According to r²SCAN+D3(BJ), Ru<sub>3</sub>RhPt<sub>2</sub> (space group No. 156) has a density of states within about 0.2 eV of the Fermi level of 1.023 states/eV per atom.